Simulation summary

r²SCAN ΔSCF run on amorphous SiO2 sandwiched between Mo(110) electrodes with 1.8 additional O atoms/nm², Si atom (bonded to 3 O at 1.65 to 1.71 Å and 1 C at 1.84 Å; bonded to the added C; 3.0 Å into the amorphous SiO2 from the electrode's outer plane) at C on O's site (1.4 Å outside the electrode's outer plane) in a stack (remark: atoms' shifts narrowly missed their lab check; one small model of the interface; the stack has a lower, rebuilt form; the oxide's binding energies are probably too high) finished: Si 2p BE (vs. E_F, calibrated to one measured line) = 102.00 eV